{"formula": "monolayer α-In₂Se₃ (tetrahedral side down) atop monolayer α-In₂Se₃ (tetrahedral side up) in the AcBbA BcCaB arrangement", "case": "ε_biaxial = -4%, registry given bottom first, anions in caps", "xc": "DFT (LDA)", "remark": "not checked against measurements; a layer's own planes slip at some shifts, so it may keep its form only by symmetry", "valence band maximum relative to the vacuum above [eV]": -6.137, "conduction band minimum relative to the vacuum above [eV]": -5.719}
{"formula": "α-In₂Se₃-type Ga₂Se₃ monolayer", "case": "subjected to +2% biaxial strain, after structural optimization of a polar input geometry, tetracoordinate metal beneath hexacoordinate metal", "xc": "DFT-PBEsol", "remark": "not checked against measurements", "valence band maximum relative to the vacuum above [eV]": -6.165, "conduction band minimum relative to the vacuum above [eV]": -5.286}
{"formula": "5-layer stack of BN in Ab Bc Cb Ba Ac stacking", "case": "anion positions in capital letters, lowest atomic plane first", "xc": "DFT (LDA)", "remark": "not checked against measurements", "valence band maximum relative to the vacuum above [eV]": -5.688, "conduction band minimum relative to the vacuum above [eV]": -1.807}
{"formula": "antiparallel PtSe₂/GaSe heterobilayer with AbbA BaC stacking (PtSe₂ on top)", "case": "anion positions in capital letters, lowest plane first, strained to remove the lattice mismatch", "xc": "r2SCAN+rVV10", "remark": "not checked against measurements", "valence band maximum relative to the vacuum above (at 0.21 of the way from Γ to K) [eV]": -5.758, "share of the valence band maximum on layer 1 from the bottom [%]": 45, "share of the valence band maximum on layer 2 from the bottom [%]": 55, "conduction band minimum relative to the vacuum above (at 0.48 of the way from Γ to M) [eV]": -4.400, "share of the conduction band minimum on layer 1 from the bottom [%]": 5, "share of the conduction band minimum on layer 2 from the bottom [%]": 95}